{"compound": "NbMg₂LaN₄", "space_group": "P3₁21, No. 152", "method": "r²SCAN", "density [g/cc]": 4.76, "decomposition energy ΔEd (compound minus competing phases) [meV per atom]": 42, "cohesive energy per atom [eV/atom]": 5.39}
{"compound": "BiSb₂Te", "space_group": "R3m, No. 160", "method": "G0W0@r2SCAN", "G0W0 quasiparticle lifetime of electrons 2 eV above the Fermi level [fs]": 6.8, "electron λ_inel (2 eV, G₀W₀) [nm]": 8.5, "electron λ_inel (5 eV, G₀W₀) [nm]": 2.4, "G0W0 quasiparticle lifetime of holes 2 eV below the Fermi level [fs]": 8.8, "inelastic mean free path (IMFP) of 2 eV holes from G₀W₀ [nm]": 10.6}
{"compound": "ordered CuGaTe₁.₅Se₀.₅", "space_group": "C2, No. 5", "method": "strained cells' stresses (r2SCAN+rVV10)", "P-wave modulus M as provided to AMSET [GPa]": 100}
{"compound": "CdSrO₂", "space_group": "I4₁/amd, No. 141", "method": "r²SCAN", "volume [Å³ per atom]": 15.0}
{"compound": "Na4F", "space_group": "Cmcm", "method": "r²SCAN", "magnetization M [Bohr magnetons per atom]": 0.00}
{"compound": "DyZnGa", "space_group": "P-6m2", "method": "r²SCAN", "density [g/cc]": 8.35, "decomposition energy ΔEd (compound minus competing phases) [meV per atom]": 13, "electronic DOS g(EF) [per eV per atom]": 0.12}
{"compound": "IrB", "space_group": "P6₃mc, No. 186", "method": "r²SCAN", "volume [Å³ per atom]": 13.1}
{"compound": "rhombohedral perovskite AlLaO₃", "system": "temperature: 600", "method": "Boltzmann equation in PET-MAD, on a structure that the potential relaxed and DFT didn't", "average lattice thermal conductivity at 600 K from the Boltzmann transport equation with a machine-learned potential [W m⁻¹ K⁻¹]": 6.42, "BTE-calculated κ_latt in the direction of easiest heat flow at 600 K (ML interatomic potential) [W m⁻¹ K⁻¹]": 6.90, "lowest principal lattice thermal conductivity (LTC) at 600 K from a phonon BTE calculation with a machine learning potential (MLP) [W m⁻¹ K⁻¹]": 6.18, "κL anisotropy (max/min) at 600 K from the phonon BTE with an ML potential": 1.12, "isotropic average of κl at 600 K in the absence of isotopic disorder (MLFF-based Boltzmann transport calculation) [W m⁻¹ K⁻¹]": 6.43, "mean ratio of phonon linewidth to phonon frequency at 600 K from the Boltzmann equation with MLIP force constants [%]": 4.60}
{"compound": "Mn8InSn3S16", "space_group": "Pmmm", "system": "double counting: fixed, bands: r2scan, kelvin: 600", "method": "r2SCAN+DMFT at 600 K with a fixed double counting", "change in resistivity ρ on lowering the assumed scattering rate from Γ to Γ/10 [%]": 4, "paramagnetic-state power factor at 600 K from dynamical mean-field theory [μW/(cm K²)]": 2.2, "paramagnetic-state electron thermal conductivity at 600 K from dynamical mean-field theory [W m⁻¹ K⁻¹]": 1.1}
{"compound": "ScBi₃S₆", "space_group": "R-3, No. 148", "system": "(11-20) surface plane", "method": "r2SCAN+rVV10", "surface energy [J/m^2]": 0.41}
{"compound": "Ta₃B₈", "space_group": "P6/mmm, No. 191", "method": "r²SCAN", "B0 [GPa]": 275}
{"compound": "ZnGeN₂", "space_group": "Pmc2₁, No. 26", "system": "temperature: 300, grain: 20", "method": "r²SCAN", "r2SCAN-BTE phonon thermal conductivity at 300 K, maximised over all directions [W m⁻¹ K⁻¹]": 84.13, "average lattice thermal conductivity κL at 300 K without isotope scattering (Boltzmann transport equation, r2SCAN) [W m⁻¹ K⁻¹]": 80.44, "four-phonon scattering rate of heat-carrying phonons normalized to their total rate at 300 K (Boltzmann equation, r2SCAN functional) [%]": 4.0, "phonon MFP at 50% of cumulative κL at 300 K from the Boltzmann transport equation with r2SCAN [nm]": 413.9, "BTE-calculated LTC along the a axis at 300 K using r2SCAN [W m⁻¹ K⁻¹]": 84.13, "BTE-calculated b-direction phonon thermal conductivity κph at 300 K in r2SCAN [W m⁻¹ K⁻¹]": 59.83}
{"compound": "CuTiO3", "space_group": "P-1", "method": "Meep, on r2SCAN+U with the gap of HSE06", "WGP ER (λ = 193 nm) [dB]": 42.5, "wire-grid polarizer transmittance at 193 nm [%]": 27}
{"compound": "Sn₂In₃Au₃Pt₂Zr₅", "space_group": "Imm2, No. 44", "system": "(071) surface plane", "method": "r²SCAN", "remark": "may be polar", "surface energy [J/m^2]": 1.65}
{"compound": "ordered MoTe₁.₂₅Se₀.₇₅", "space_group": "R3m, No. 160", "method": "r2SCAN+rVV10", "shear modulus [GPa]": 29, "Young modulus [GPa]": 70}
{"compound": "NOF₃", "space_group": "R3m, No. 160", "method": "BSE on r2SCAN", "F K-edge linear dichroism [Mb]": 3.23, "BSE core-exciton binding energy of the first F K-edge peak [eV]": 7.6}
{"compound": "ordered ZnIn₃.₇₅Ga₀.₂₅ON₄", "space_group": "P1, No. 1", "method": "Meep, on r2SCAN+rVV10 with the gap of HSE06", "WGP ER (λ = 193 nm) [dB]": 50.8}
{"compound": "TiSiSe", "space_group": "P4/nmm, No. 129", "system": "spin-paired calculation", "method": "r²SCAN", "volume [Å³ per atom]": 17.5}
{"compound": "BeB₂O₄", "space_group": "P-1, No. 2", "method": "r²SCAN", "r2SCAN-BTE phonon thermal conductivity at 300 K, maximised over all directions [W m⁻¹ K⁻¹]": 106.88, "κ_lat/α_linear (r2SCAN, 300 K) [MW/m]": 27.52}
{"compound": "SiTe₂", "space_group": "I-43m, No. 217", "method": "r²SCAN", "shear modulus [GPa]": 7, "Young modulus [GPa]": 18}
{"compound": "Ag2BeGeO4", "space_group": "I-4", "method": "perturbation theory (r2SCAN)", "high-frequency dielectric constant used as input to AMSET": 4.3}
{"compound": "AuLiGe₂Cl₆", "space_group": "R-3, No. 148", "method": "r²SCAN", "density [g/cc]": 2.83, "decomposition energy ΔEd (compound minus competing phases) [meV per atom]": 53, "cohesive energy per atom [eV/atom]": 3.10}
{"compound": "Si₁₆BC₁₄N", "space_group": "P1, No. 1", "method": "HSE", "computed band gap [eV]": 1.22}
{"compound": "ordered Cd₀.₅Zn₀.₅Sb₂", "space_group": "P4₁, No. 76", "system": "temperature: 300", "method": "r2SCAN+rVV10", "r2SCAN-BTE phonon thermal conductivity at 300 K, maximised over all directions [W m⁻¹ K⁻¹]": 4.09, "average lattice thermal conductivity κL at 300 K without isotope scattering (Boltzmann transport equation, r2SCAN) [W m⁻¹ K⁻¹]": 3.79, "four-phonon scattering rate of heat-carrying phonons normalized to their total rate at 300 K (Boltzmann equation, r2SCAN functional) [%]": 11.3, "phonon MFP at 50% of cumulative κL at 300 K from the Boltzmann transport equation with r2SCAN [nm]": 210.0, "BTE-calculated LTC along the a axis at 300 K using r2SCAN [W m⁻¹ K⁻¹]": 4.09, "BTE-calculated b-direction phonon thermal conductivity κph at 300 K in r2SCAN [W m⁻¹ K⁻¹]": 4.09}